{"formula": "CsTlTaCl₆", "sg": "P3m1", "case": "ε_biax = -1.5% in the (0001) plane", "xc": "r2SCAN-L", "volume [Å³ per atom]": 28}
{"formula": "CdGaAsSe", "sg": "R3m", "xc": "DFT-r2SCAN", "volume [Å³ per atom]": 26}